wurtzite AlN, (11-20) facet, t_film = 9.4 Å; DFT (r2SCAN); electron affinity: 2.53 eV [expt.: AlN (P63mc): electron affinity = 1.9 eV]
SnSiGe2 (R3m), (11-20) surface, 8.2 Å film, hydrogen-capped; DFT (PBE); electron affinity: 3.47 eV